gaseous TeI3, name: tellurium triiodide | binary-encounter-Bethe (BEB) theory on Hartree-Fock orbitals with an ωB97M-V threshold (remark: this method missed its lab check) | peak electron-impact total ionization cross section (TICS) 20.4 Å²
bare β-Ga2O3(010), etch step PF3(g) → F (on 2 Ga) + PF2 (on 1 Ga and 1 O), with the surface's Ga-O parted (PF3 breaking its P-F bond), 1.37 nm² cell | rev-vdW-DF2//r²SCAN+rVV10 (remark: not checked against measurements; the path starts from an adduct; the saddle covers only a later part of the step; the surface is metastable, as it has a lower form) | E(TS) − E(adsorbed reactants) 0.16 eV | barrier height relative to the separated reactants -0.77 eV
an O vacancy near the interface of SiO2 on the polar faces of 4H-SiC (model 3), 0.6 Å into the amorphous SiO2 from interface 1, the Si face, (0001), of 4H-SiC against SiO2, total charge 0, reaction: Si-Si + H2 → Si-H + H-Si | r²SCAN + harmonic transition-state theory (remark: one path at one site in one model; only H's modes are counted; no tunnelling; not checked against measurements) | KIE (k$_{H}$/k$_{D}$) of the forward reaction at 125 °C 1.9 | KIE (k$_{H}$/k$_{D}$) of the forward reaction at 400 °C 2.0 | H/D KIE for the reverse step at 125 °C 3.4 | H/D KIE for the reverse step at 400 °C 2.2
GaAs, arsenic-on-gallium antisite neighboring boron incorporated on the gallium sublattice, charge +1, spin 1/2, about Cs symmetry, nucleus: As with 1 As at 2.49 Å and 3 Ga at 2.49 Å, 4.15 Å from the atom with the most spin, mean of 2 alike | r²SCAN on HSE06 geometries | ⁷⁵As nuclear quadrupole coupling constant 137 MHz | integrated spin magnetization in the atom's Voronoi volume 0.082 electrons